Computed values

With r²SCAN, we obtain for CaF₂ (calcium fluoride) (Fm-3m, No. 225) (fluorite, sheared on the (001) plane in the [100] direction, all other stresses relaxed to zero) (remark: past the first instability in r2SCAN) a d(Ca–F) of the most stretched bond at shear strain γ = 45.5% of 2.783 Å and a d(Ca–F) of the most stretched bond at shear strain γ = 49% of 2.830 Å.